Simulation summary

Calculations on AlCo3Ti2 (#123) (biaxially strained by -2.25% in the (001) plane, cell otherwise fixed) with DFT (r2SCAN) yield a N(E) within ~0.2 eV of E_F of 0.390 states/eV per atom, an electron spin polarization in an energy window around E_F of 70.10 % and a largest local spin magnetic moment μ_spin of 1.212 Bohr magnetons.